Crystal  Space group  Case  Method  Remark  Result
β-Si3N4(0001) surface with 6.0 NH2/nm² and 6.0 NH/nm²  -  reaction N-Ta(NtBu)(NEt2)2* + NH3 + NH3 → N-Ta(NtBu)(NH2)(NEt2)* + HNEt2 + NH3 (co-reactant's ligand exchange; following N-H* + Ta(NtBu)(NEt2)3 → N-Ta(NtBu)(NEt2)2* + HNEt2; the grafted Ta is bonded to one NH of the surface), slab area 1.50 nm² per cell  rev-vdW-DF2//r2SCAN+rVV10  r2SCAN+rVV10 missed its lab check on barriers  activation energy from the adsorbed state 1.22 eV; energy of the activated complex with the isolated reactants taken as zero 0.43 eV; reverse barrier height measured from the adsorbed product state 0.56 eV
Cl-decorated V_N near the interface between Si3N4 and the polar Al0.25Ga0.75N surfaces  -  a-Si3N4, 1.2 Å from interface 1 on metal-polar Al0.25Ga0.75N(0001)  hybrid DFT (HSE06)  one site in one model; a metastable level; this method missed its lab check  thermodynamic charge transition level ε(+2/+1) referenced to the Al0.25Ga0.75N valence band maximum 3.47 eV
AlN(000-1) under H coverage  -  reaction Zn(C2H5)2(g) + H* → ZnC2H5* + C2H6(g) (exchange with a surface group; the molecule's C atom bonds to the surface group's H atom, and the rest of the molecule stays on the surface) at a surface N atom, H atop 3 of 4 outermost atoms, 1.00 nm² lateral cell  transition-state theory on HSE06-D3(BJ)//r2SCAN+rVV10  not checked against measurements  log10 of the reaction rate per free site (s⁻¹) from the gas phase at 1 Torr and 1100 °C 2.2; log10 of the reaction rate per free site (s⁻¹) from the gas phase at 1 Torr and 1350 °C 2.1; log10 of the reaction rate per free site (s⁻¹) from the gas phase at 1 Torr and 1600 °C 2.1; log10(k/s⁻¹) from the adsorbed state at 1100 °C 9.1; log10(k/s⁻¹) from the adsorbed state at 1350 °C 9.7; log10(k/s⁻¹) from the adsorbed state at 1600 °C 10.1
ordered Hf0.5Zr0.5O2  #7  C_O-Al_Hf, polar orthorhombic phase, Hf and Zr in alternate (001) planes, charge +3, at a 3-fold site of O, C1 symmetry, local vibrational mode: the 2nd highest of 3, an asymmetric O-C-O stretch  HSE06 at r2SCAN's lattice  its lab check passed, but had no case like this  harm. freq. 1342 cm^-1
gas-phase CH3CH2I oxidative addition to Ir(Me-amd)(CO)2 (product Ir(Me-amd)(C2H5)I(CO)2)  -  Me-amd: N,N'-dimethylacetamidinate  transition-state theory with Eckart tunneling on ωB97M-V//ωB97X-D3(BJ)  this method missed its lab check on rates; may be far slower at low pressure; backside and radical paths weren't searched  log₁₀ of the second-order rate constant (cm³ molecule⁻¹ s⁻¹) in the infinite-pressure limit at 100 °C -38.8; log₁₀ of the second-order rate constant (cm³ molecule⁻¹ s⁻¹) in the infinite-pressure limit at 200 °C -33.9; log₁₀ of the second-order rate constant (cm³ molecule⁻¹ s⁻¹) in the infinite-pressure limit at 300 °C -30.7; log₁₀ of the second-order rate constant (cm³ molecule⁻¹ s⁻¹) in the infinite-pressure limit at 400 °C -28.4
amorphous ternary oxide containing indium and zinc in a mole ratio of 5 to 1  -  O atom (bonded to 3 In; 3.91 Å from the defect) at interstitial H (charge -1; as H on metal; nearest metals In at 1.8 Å, In at 2.2 Å, In at 2.8 Å, In at 3.0 Å and In at 3.3 Å)  DFT (r2SCAN)  not checked against measurements; a learned potential made the glass; the structure isn't a minimum in HSE06; usually not the lowest form at this charge; without the cell's charged background, about 0.2 eV higher per unit of positive charge; with the core hole its sign may differ  O 1s BE shift (initial state only) vs. mean O BE of the defect-free film -0.14 eV; ΔEB(O 1s, initial state) with respect to the same site in the defect-free cell -0.04 eV
rutile (TiO2)  -  Pt_Ti center, charge -1, spin 1/2, about D2h symmetry, nucleus: Ti with 6 O at 1.88 to 1.99 Å, 3.58 Å from the atom with the most spin, mean of 4 alike  DD-PBE0 on HSE06 geometries  hardly checked against measurements for such a metal; the orbital term is left out, and may be large  A_dip(⁴⁷Ti) (A∥ = A_iso + 2A_dip) 1.64 MHz
SiH2CH3 adsorbed on Si/Ti-terminated C54-TiSi2(131) (axes a < b < c)  -  -  rev-vdW-DF2  -  Bader charge on the adsorbate (net) -0.34 e; ΔΦ_ads at an area of 1.11 nm² per adsorbate 0.03 eV; highest adsorbate normal-mode frequency (harmonic approximation) 3025 cm^-1
wz-GaN:Be,Zr with 4.17% Be and 4.17% Zr as percentages of all cation sites  -  fully relaxed, single Ga44Be2Zr2N48 SQS, single domain  DFT (r2SCAN)  the same calculation in r2SCAN+rVV10 missed its lab check  piezoelectric tensor component d33 2.9 pm/V; piezoelectric tensor component d31 -1.4 pm/V; piezoelectric tensor component d15 -2.8 pm/V; d33,f (clamped film, along c) 2.14 pm/V
α-cristobalite SiO2(101) with 4.9 single silanols per nm²  -  band of the symmetric C-H stretch of CH3 bonded to Si (3 modes per cell) at the reacting site before the step O-SiMe3* + SiH2(NEt2)2 → O-SiH2(NEt2)* + SiMe3(NEt2) (earlier: SiMe3(NMe2) binds at O-H and loses NMe2 as HNMe2), 1.6 nm² cell  rev-vdW-DF2  -  bond length averaged over the stretching bonds 1.103 Å
zircon (ZrSiO4)  -  S_O center  DD-RSH-CAM  this charge state isn't settled  d_min(S–O), q = +4 1.59 Å; displacement of S from the lattice site in charge state +4 1.05 Å; d_min(S–O), q = +2 1.65 Å; displacement of S from the lattice site in charge state +2 0.74 Å; d_min(S–Si), q = 0 2.01 Å; displacement of S from the lattice site in charge state 0 0.20 Å
amorphous ternary oxide containing gallium and zinc in a mole ratio of 1 to 5  -  O atom (bonded to 4 Zn at 2.01 to 2.06 Å), defect-free quenched configuration #4  HSE06 on r2SCAN geometries  such values missed their lab check; a learned potential made the glass  ¹⁷O NMR quadrupolar coupling parameter C_Q -1.96 MHz
AlN, layered hexagonal, buckling suppressed by constraint, cation-site dopants Mg (25%) and Ta (12.5%)  -  in-plane cell vectors of the wurtzite phase's (0001) plane scaled by -3% biaxial strain, one special quasi-random Al30Mg12Ta6N48 cell  DFT (r2SCAN)  not checked against measurements  energy above the wurtzite film 460.4 meV per formula unit
Al2O3 on InGa3Zn2O8 (both amorphous)  -  O atom (bonded to 1 H at 1.00 Å, 1 Al at 1.74 Å and 1 In at 2.13 Å; bonded to the added H; 2.1 Å into the amorphous InGa3Zn2O8 from the interface) at N on O's site with added H (charge +6; 1.6 Å into the amorphous InGa3Zn2O8 from the interface) in a stack  r2SCAN ΔSCF on HSE06 geometries  atoms' shifts narrowly missed their lab check; one small model of the interface; includes a wider rearrangement of the stack; an unsure alignment  O 1s BE shift vs. the same atom without the defect 2.50 eV
Ni(111) bearing 1.2 terrace Br per nm²  -  etch step *Ni + *Br → NiBr(g) (the Ni is an adatom, and takes Br from the terrace), 0.83 nm^2 surface supercell  rev-vdW-DF2//r2SCAN+rVV10  not checked against measurements; its electronic state is in doubt; the open-shell product is less sure  reaction energy with the separated products as the final state 3.45 eV; E_des(product) 3.51 eV
normal Si–Si bond carrying 2 additional H atoms close to the interface of Si4O5N2 on Si(001)  -  1.0 Å on the silicon side of interface no. 1  HISS  one site in one model; one charge is only metastable; its rebonding leaves an atom further out short of a bond; the defect moves or rebonds away from this site; the same calculation in HSE06 missed its lab check  +1/0 CTL with respect to the VBM of Si -0.48 eV
gaseous Ta(CH3O)2Cl3  -  -  ωB97X-D3(BJ)  -  permanent dipole moment 1.10 D
hydroxylated α-Al2O3(0001) slab carrying 15.3 bridging OH groups per square nanometer of surface  -  adsorbed product of the step O-H* + O-Mg(C5H5)* → (O)2Mg* + CpH (earlier: MgCp2 binds at O-H and loses Cp as CpH), θ = 0.73 nm⁻²  r2SCAN on r2SCAN+rVV10 geometries  the product may have lower forms  vacuum-level shift upon adsorption (vs. the adsorbate-free surface) 0.02 eV
amorphous Ga-Zn oxide (Ga:Zn = 2:1)  -  O atom (bonded to 2 Ga and 1 Zn at 1.85 to 2.00 Å), defect-free, quenched sample 3  HSE06 on r2SCAN geometries  such values missed their lab check; a learned potential made the glass  ¹⁷O NMR quadrupolar coupling parameter C_Q 5.37 MHz
transition state in the aqueous oxidation of the Si-B bond of SiH2(OH)-BH3⁻ (a cluster model of boron-doped silicon) by ClO⁻  -  3 further explicit waters, etchant at 1 mol/L, one-step oxidation; at this point: Si-O forms, B-O forms, Si-B breaks and O-Cl breaks  ωB97M-V/SMD//B3LYP-D4  continuum solvation is poor at so high a charge  WBI(Si–B_leaving) 0.88; IAO atomic charge at the Si centre 0.95 e; charge of the departing B atom in the intrinsic atomic orbital basis -0.77 e; Wiberg bond index of the forming Si–O bond 0.42
BP (F-43m) with Te on 6.25% of the P sites (2.7×10²¹ cm⁻³)  -  periodic array of neutral dopants, at the undoped r2SCAN lattice, no spin-orbit coupling  HSE06 on r2SCAN geometries  not checked against measurements  band velocity at the Fermi surface normalized to the undoped band's (corrected for the dopant array's band folding) 1.02; spectral weight of the band crossing EF after unfolding 97 %; Te-projected weight of the band at EF 8.8 %; contribution of the replaced host atom to the band at the Fermi surface before doping 3.9 %
amorphous ternary oxide containing indium and gallium in a mole ratio of 1 to 1  -  O atom (bonded to 3 In and 1 Ga; 2.65 Å from the defect) at an O vacancy (charge 0; the missing O was bonded to 3 In and 1 Ga; nearest metals In at 1.7 Å, Ga at 1.8 Å, In at 2.2 Å, In at 2.6 Å and Ga at 3.0 Å)  HSE06 on r2SCAN geometries  such values missed their lab check; a learned potential made the glass  ¹⁷O NMR quadrupolar coupling parameter C_Q 2.46 MHz
Ir  #225  solute element Ag at the (111)-oriented free surface, Ag substituting for a surface-layer Ir atom at the foot of the close-packed B-type step (triangular microfacet) on unreconstructed vicinal (332), terrace width 12.5 Å, one Ag per 8.1 Å of step  DFT-PBEsol  converged only to about 0.04 eV  WF shift vs. the pristine surface 0.03 eV
amorphous In-Ga-Zn oxide (In:Ga:Zn = 1:3:6)  -  O atom (bonded to 1 In and 2 Ga; 3.68 Å from the defect) at interstitial H (charge +1; as a hydroxyl; nearest metals Zn at 2.5 Å, Ga at 2.7 Å, In at 2.8 Å, Zn at 3.0 Å and Zn at 3.1 Å)  LAK on r2SCAN geometries  such values missed their lab check; a learned potential made the glass  ¹⁷O NMR quadrupolar coupling parameter C_Q 5.45 MHz